r2SCAN gives LaBi2 in Cmce a density of states within about 0.4 eV of the Fermi energy of 0.455 states/eV per atom.

HSE06 predicts that Na2MgGeS4 in #121 has a V/N of 20.8 Å³/atom.

GAM gives PbSn4Se5 in #12 (+2.4% (001) biaxial strain) (remark: doubtful: so small a gap may close between the k-points) a calculated VBM–CBM gap of 0.04 eV.

r2SCAN+D3(BJ) gives HfTeHI in R3m (+4.5% shear strain between [1-100] and [0001]) (remark: doubtful) a conduction-band effective mass of 0.53 m_0.

r2SCAN gives manganese selenate (MnSeO4) in #63 (-2.25% (001) biaxial strain) a magnetic moment per atom of 0.83 μB/atom.

Stillinger-Weber (force field) gives Hg3Zn2Te5 in Cm a V/N of 31.4 Å³/atom.

r2SCAN+D3(BJ)-ATM gives Si2HCl5 in P21/c a conduction-band effective mass of 2.26 m_0.

r2SCAN+rVV10 predicts that Co5Ti6 in Immm has an enthalpy of formation of -0.22 eV atom⁻¹.